Calculated properties

| Formula | Symmetry | System | Functional | Surface energy [J/m2] |
|---|---|---|---|---|
| ordered In$_{0.75}$Ga$_{0.25}$As | P3m1, no. 156 | (11-20) surface plane, 6.3 Å thin film | DFT (PBEsol) | 0.5 |